First-principles data

bare NiO(100), etch step *OH + *OH → *O + H2O(g) (H2O forming from OH and a neighbouring OH; once the site has reacted with 2 HCl), 1.38 nm² cell / r2SCAN+rVV10 (remark: not checked against measurements; no Hubbard U; other bonds change too; the initial surface may have a lower form) / reaction energy to separated products at the most favourable site found 1.14 eV
H_i near the a-HfO$_{2}$/a-InGa$_{3}$Zn$_{2}$O$_{8}$ interface, 0.9 Å deep in the amorphous InGa$_{3}$Zn$_{2}$O$_{8}$ measured from interface #1, number of O bonds 1 for charge +1 e and 1 for charge -1 e / DFT-HSE06 (remark: one site in one model; a metastable level; the glass itself may hold the carrier; includes a wider rearrangement of the stack; the H stays a proton, with its electrons on the stack's own atoms; this method missed its lab check; includes rebonding) / vertical charge transition level above the VBM of amorphous InGa$_{3}$Zn$_{2}$O$_{8}$ (charge -1 → 0) 1.49 eV / structural relaxation energy after vertical charging, q = -1 to q = 0 1.30 eV / mass-weighted structural difference between the equilibrium geometries in charge states 0 and -1 7.1 amu^½ Å
a 6-atom Fe cluster on bare TiN(111), ending in Ti, unreacted with the surface / r2SCAN+rVV10 (remark: this method missed its lab check; the slab's magnetism may be an artefact; its magnetic state differs between methods) / energy of the heaped or upright form less the flat-lying form 0.23 eV
a-SiO$_{2}$ surface, OH coverage 4.1 nm⁻², etch step (*O)3Si(OH) + H2O(g) + H2O(g) → (*O)2Si(OH)2 + *OH + H2O(g) (H2O breaking the Si-O back bond, with a second H2O as the proton's relay), one Si at the site coordinated before the step to O at 1.59, 1.61, 1.64 and 1.65 Å, 1.45 nm² simulation cell / rev-vdW-DF2//r2SCAN+rVV10 (remark: r2SCAN+rVV10 missed its lab check on barriers; a higher saddle may lie on the way; one patch of a glass that a learned potential made; one site of one small amorphous model; the surface is metastable, as it has a lower form) / activation barrier relative to the adsorbed state 1.34 eV / apparent activation barrier relative to the separated reactants 0.01 eV / reverse activation barrier relative to the adsorbed products 1.62 eV
interstitial H in non-crystalline Ga-Zn oxide of metal ratio Ga:Zn = 2:1, number of atoms: 168, sample index: 8, Fermi level: CBM, reference: ½H$_{2}$ / HISS (remark: a learned potential made the glass; not checked against measurements; includes a lasting rearrangement of the glass) / E$_{form}$ at the most stable site (OH beside 2 trapped e⁻, q = -1) -0.20 eV
aqueous cleavage of the Si-Si bond of Si(OH)-Si across the dimer of a nine-atom cage cut from Si(100) and capped with H (a cluster model of silicon) by water, pure water, 3 explicit water molecules added, direct reaction, no adduct formed / ωB97M-V/SMD//B3LYP-D4 (remark: this method missed its lab check; the change with temperature is unreliable; a lower path may exist) / Gibbs free energy of activation ΔG‡ at 80 °C for the greatest climb from the reactants or any previously reached minimum 87.4 kJ mol⁻¹ / log10 of the reaction rate per bond in 1/s from the Eyring equation for pure water at 80 °C -0.1 / Gibbs free energy of activation ΔG‡ at 160 °C for the greatest climb from the reactants or any previously reached minimum 101.4 kJ mol⁻¹ / log10 of the reaction rate per bond in 1/s from the Eyring equation for pure water at 160 °C 0.7
surface reaction Al(Me-amd)(CH$_{3}$)(ads) → Al(Me-amd)(ads) + CH$_{3}$(ads) on NiAl(110) (Al/Ni termination), Me-amd: N,N'-dimethylacetamidinate / r2SCAN+rVV10//rev-vdW-DF2 (remark: the same calculation in rev-vdW-DF2 missed its lab check) / activation energy from the adsorbed reactant 0.82 eV
gas-phase dissociative electron attachment e⁻ + PO(OMe) → P(OMe)⁻ + O / CCSD(T)//ωB97X-D3(BJ) (remark: not checked against measurements) / thermodynamic energy threshold E$_{thr}$ at 0 K 6.45 eV
rock salt AlN whose anion sites are 12.5% O and whose cation sites are 4.17% vacant, the vacancies compensating the O, unstrained Al$_{46}$N$_{42}$O$_{6}$ supercell / DFT-r2SCAN (remark: not checked against measurements) / a-axis lattice parameter 4.030 Å
gaseous AlHBr⁻, singlet, anion of: bromohydridoaluminium / ωB97X-D3(BJ) / harmonic vibrational frequency of mode 1 of 3 (ascending order) 268 1/cm / harmonic vibrational frequency of mode 2 of 3 (ascending order) 616 1/cm / harmonic vibrational frequency of mode 3 of 3 (ascending order) 1492 1/cm
the reaction Rh(acac)3(g) + 3 AlH3(N(CH3)3)(g) → Rh(s) + 3 AlH2(acac)(g) + 3 N(CH3)3(g) + 3/2 H2(g), acac: acetylacetonate / ωB97M-V with measured sublimation enthalpies (remark: this method missed its lab check) / reaction enthalpy at 298 K -4.67 eV
hexagonal Ru (P6$_{3}$/mmc), freestanding NW (wire axis ∥ [2$\bar{1}$$\bar{1}$0], D = 1.51 nm), periodic cell containing 36 atoms / RPBE on rescaled r2SCAN geometries (remark: not checked against measurements) / formation energy per atom relative to the parent bulk crystal at 0 K 0.631 eV/atom / energy relative to bulk, normalised to the nominal surface area (T = 0 K) 2.77 J/m2
GaN(10$\bar{1}$0) (clean surface), surface Ga atom (bonded to 3 N, and to N of the adsorbate; 0.1 Å above the adsorbate-free surface's top heavy atom) beside the adsorbed product of the step SiMe3(NMe2) → SiMe3* + NMe2*, θ = 1.01 nm⁻² / r2SCAN ΔSCF on r2SCAN+rVV10 geometries (remark: its lab check passed, but had no case like this; the product may have lower forms) / XPS chemical shift of Ga 2p3/2 from the substrate component 0.18 eV / initial-state component of the Ga 2p3/2 binding energy shift with respect to the substrate line 0.00 eV / final-state (screening) contribution to the Ga 2p3/2 binding energy shift from the substrate line 0.18 eV
gas-phase reaction POCl3 + H2O → POCl2(OH) + HCl / CCSD(T)//PBE0-D3(BJ) (remark: not checked against measurements) / ΔH$_{rxn}$ at 298 K -44.4 kJ mol⁻¹
cubic C (Fd$\bar{3}$m), vacancy Frank partial, b = 1/3⟨111⟩, line direction ⟨110⟩, stacking fault on (111), lowest-energy core structure found, dislocation dipole array with core separation 11 Å / HSE06 on r2SCAN geometries (remark: this method missed its lab check) / topmost filled level measured from the top of the bulk valence band, at a bulk gap of 5.29 eV -0.06 eV / lowest unoccupied state above the bulk valence band maximum, for a bulk band gap of 5.29 eV 4.23 eV
wet-etch step in which aqueous HF$_{2}$⁻ breaks the Si-N bond of the SiCN cluster model Si(CH$_{3}$)$_{3}$-NHSiH$_{3}$, associative pathway, 3 additional explicit waters, etchant concentration 1 mol/L / LC-ωPBE-D3(BJ)/SMD//B3LYP-D4 (remark: this method missed its lab check; the change with temperature is unreliable; ωB97M-V's Si-N barriers are far below those from measured etch rates) / log10 of the Eyring rate constant per bond (s⁻¹) at 80 °C and 1 M etchant -0.3
single Zn atom on Se-deficient freestanding monolayer 1H-WSe$_{2}$, two neighbouring Se atoms removed from the top surface / HSE06+rVV10 on r2SCAN+rVV10 geometries (remark: the same calculation in r2SCAN+rVV10 missed its lab check) / E$_{b}$ at the lowest-energy site, relative to the free atom (positive = bound) 1.13 eV / energy at the penetration transition state, referenced to the free atom 2.13 eV / energy of the most strongly bound site measured from the adatom state on the pristine sheet -0.91 eV / energy at the through-sheet saddle point with respect to an adatom on the defect-free sheet 2.34 eV
4H-SiC, C$_{i}$–O$_{i}$ center, 4H polytype, charge +1, spin 1/2, about Cs symmetry, nucleus: Si with 4 C at 1.86 to 1.88 Å, 2.76 Å from the atom with the most spin, mean of 2 alike / PBEsol on HSE06 geometries (remark: the isotropic part lacks core polarization) / A$_{iso}$(²⁹Si) -93.3 MHz / A$_{dip}$(²⁹Si) (A∥ = A$_{iso}$ + 2A_dip) -6.14 MHz
trigonal Nb$_{2}$N (P$\bar{3}$1m), diffusion of interstitial silicon / DFT-r2SCAN / Q$_{Bader}$(Si), lowest-energy state -1.01 e / μ(Si) in the lowest-energy state 0.0 μ_B / defect relaxation volume in the ground state 16.6 Å3 / closest Si-Nb contact in the lowest-energy structure 2.34 Å / closest Si-N contact in the lowest-energy structure 2.73 Å
Sc-substituted wurtzite GaN (41.7% cation-site substitution), (0001) epitaxial film, +3% biaxial strain, alloy modeled by one Ga$_{28}$Sc$_{20}$N$_{48}$ SQS / r2SCAN+rVV10 (remark: not checked against measurements) / c-axis longitudinal acoustic velocity with piezoelectric stiffening 6.61 km/s
nitrogen vacancy near the Si$_{2}$N$_{2}$O/Si(001) interface, interface 2, depth 1.7 Å into a-Si$_{2}$N$_{2}$O, 3 silicon neighbors / TASK (remark: one site in one model; a nearby site is lower; a lower state of another sort isn't counted; the same calculation in HSE06 missed its lab check) / effective correlation energy U_eff at charge state 0 0.87 eV
Si (Fd$\bar{3}$m), periodically ordered alloy containing 1 O_Si per 16 Si lattice sites, Si$_{15}$O, Imm2, net charge 0, tensile axis [111], other σ$_{ij}$ = 0 / DFT-PBEsol (remark: not checked against measurements; the cell distorts with no load, and only one orientation of that was followed; earlier instabilities weren't tested) / ideal strength in tension (first peak of the true stress vs. strain curve) 16.5 GPa / engineering tensile strain at peak stress 18.6 % / change in ideal tensile strength relative to the pure host -18.4 %
half-Heusler MgAuSn (F-43m), (001) top surface, current along [110], single crystal with fully diffuse surfaces / r2SCAN + a Boltzmann size-effect model (remark: not checked against measurements; its bulk resistivity comes from a calculation that missed its lab check) / line resistivity at 295 K (5 nm CD, aspect ratio 1) 32.7 uOhm cm / line resistivity at 295 K (10 nm CD, aspect ratio 1) 19.7 uOhm cm / line resistivity at 295 K (20 nm CD, aspect ratio 1) 13.2 uOhm cm
CH$_{3}$NCH$_{2}$* dissociation to CH$_{2}$NCH$_{2}$* + H* on the CoAl(110) surface exposing both Al and Co / optB88-vdW//rev-vdW-DF2 (remark: not checked against measurements) / Δ$_{r}$E for separately adsorbed species -0.06 eV
amorphous HfO$_{2}$ surface bearing 6.7 OH groups per nm², reaction O-[C4H12NSi]* + Hf(MeCp)2Me(OMe) → O-Hf(MeCp)2(OMe)* + [C4H12NSi]Me (Hf(MeCp)2Me(OMe) = methoxo(methyl)bis(methylcyclopentadienyl)hafnium) at a full inhibitor layer of bis(dimethylamino)dimethylsilane (bound by SiMe2(NMe2)2 + H* → SiC4H12N* + C2H7N; 1.7 per nm²), A = 1.19 nm² per cell / rev-vdW-DF2//r2SCAN+rVV10 (remark: not checked against measurements; from a constrained structure, not a true saddle; one patch of a glass that a learned potential made; other bonds change too) / ΔE$_{TS}$ (vs. separated reactants) 3.34 eV / activation energy from the adsorbed state 3.91 eV
a free-standing (100) film of 8 cation layers cut from tetragonal (P42/nmc) ZrO2, indexed on a 3.6 × 3.6 × 5.2 Å cell, at +1.5% biaxial strain, bare / r2SCAN on r2SCAN+rVV10 geometries (remark: not checked against measurements) / energy of the corresponding bulk at the same strain with respect to unstrained monoclinic (P21/c) bulk 87.0 meV per cation
amorphous Al$_{2}$O$_{3}$ bearing 7.2 OH groups per square nanometer, surface Al atom (bonded to 4 O, and to C of the adsorbate; 1.5 Å below the adsorbate-free surface's top heavy atom) beside reacted AlMe3 (split into C2H6Al (on O) and CH3 (on Al)), θ = 0.90 nm⁻² / r2SCAN ΔSCF on r2SCAN+rVV10 geometries (remark: its lab check passed, but had no case like this; one small patch, and a learned potential made the glass; the surface is metastable, as it has a lower form; its calibration, in a metal, may not carry over; other products may be lower) / E$_{B}$(Al 2p3/2) (adsorbate-free surface E$_{vac}$ = 0, calibrated to one experimental line) 78.94 eV
ZnTe (F-43m), antiphase boundary on (110), after sliding sideways from the ideal structure, under 3% compressive strain along the plane's normal, counting the work against that constant stress / DFT-r2SCAN / dilatation normal to the fault plane 0.11 Å
the gas-phase dissociative electron attachment e⁻ + C5F10O → CF3CFC(O)CF3 + CF3⁻, parent molecule: perfluoro(3-methyl-2-butanone) / ωB97M-V//ωB97X-D3(BJ) (remark: not checked against measurements) / thermodynamic energy threshold E$_{thr}$ at 0 K 1.58 eV
Heusler Ni$_{2}$TaAl / DFT-r2SCAN (remark: not checked against measurements; the lattice has imaginary phonons at 295 K in one or more functionals) / Ta s contribution to the projected density of states at the Fermi level 1 % / Ta d contribution to the projected density of states at the Fermi level 33 % / Al s contribution to the projected density of states at the Fermi level 1 % / Al p-state weight in the summed PDOS at E$_{F}$ 11 % / Ni s contribution to the projected density of states at the Fermi level 2 % / Ni p-state weight in the summed PDOS at E$_{F}$ 2 %
monoclinic InGaZnO$_{4}$ (P2/m), Al$_{Zn}$–O$_{i}$ center, Ga and Zn ordered in rows, charge +1, on the O site with 2 Ga at 1.89 to 1.90 Å and 2 Zn at 1.99 to 2.34 Å, atom: Ga with 4 O at 1.83 to 1.87 Å, 1.9 Å from the defect / r2SCAN ΔSCF (remark: such values missed their lab check, which had only other elements) / change in gallium 2p binding energy from its perfect-crystal value 0.64 eV / initial-state Ga 2p binding-energy shift with respect to the pristine crystal 0.66 eV / ΔE$_{B}$(Ga 2p) due to final-state effects (vs. the pristine host) -0.02 eV
adlayer of Cp on Ru/Si-terminated CsCl-type RuSi(110), in-plane cell area 1.7 nm² / RPBE//rev-vdW-DF2 (remark: not checked against measurements) / E$_{f}$ per adsorbate at 4.1 nm⁻² (average, referenced to CH$_{4}$(g) and H$_{2}$(g)) 7.47 eV / E$_{f}$ per adsorbate at 4.7 nm⁻² (average, referenced to CH$_{4}$(g) and H$_{2}$(g)) 7.78 eV